Computed values

With GGA-PBEsol, we obtain for LaSi (space group No. 63) a net magnetic moment of 0.00 μB per atom. With r2SCAN+rVV10, we obtain for ReSc6O12 (space group No. 148) (remark: the magnetic order is undecided) a net magnetic moment of 0.00 μB per atom. Calculations on Sn3K2O7 (space group No. 62) with r²SCAN yield a net magnetic moment of 0.00 μB per atom. Calculations on SrMg5 (space group Pmma) with r²SCAN yield a net magnetic moment of 0.00 μB per atom. With HSE06+D3, we obtain for Pd8SiSe15O40 (space group No. 1) a net magnetic moment of 0.00 μB per atom. With GGA-PBEsol, we obtain for ScAuGe (space group P63mc) a net magnetic moment of 0.00 μB per atom. With r2SCAN+rVV10, we obtain for Zn2TeO5 (space group No. 15) a net magnetic moment of 0.00 μB per atom. Calculations on Cu8Os(BC2N2)(BC4N4)7(CN)N (space group P1) with r²SCAN yield a net magnetic moment of 0.00 μB per atom.